NiAgCu2 in P2 (+1.5% biaxial strain in the (001) plane) was studied in EAM (force field), where its E_strain equals 3.193 meV per atom and its average in-plane stress (tensile positive) equals 2.441 GPa.